{"formula": "Ag8SbAsP", "sg": "C2", "xc": "PET-MAD-S 1.6 (machine-learned potential)", "volume [Å³ per atom]": 19.5}